According to r²SCAN, Ga substituting for Si in alpha-MoSi₂ (space group I4/mmm, #139) (remark: not checked against measurements) has a minimum principal component of the elastic dipole tensor (positive = expansive) of 1.0 eV, a middle principal value of the elastic dipole tensor Pij (positive = expands the crystal) of 1.0 eV and a largest principal value of the elastic dipole tensor (positive for lattice expansion) of 8.0 eV. At the ωB97M-V//ωB97X-D3(BJ) level, gaseous CHCCH (remark: not checked against measurements) shows an AIE of 8.98 eV. At the optB88-vdW//rev-vdW-DF2 level, CH3NC adsorbed on Ni(111) (remark: the same calculation in rev-vdW-DF2 missed its lab check) shows a formation energy referenced to gas-phase CH₄, NH₃ and H₂ of 2.14 eV. At the scalar-relativistic Hartree-Fock level, an isolated system of one neutral palladium atom and one neutral iridium atom (lowest electronic state found, spin-unrestricted) (remark: unlike r2SCAN's) shows a number of unpaired electrons (nα − nβ) at r = 0.45 Å of 1.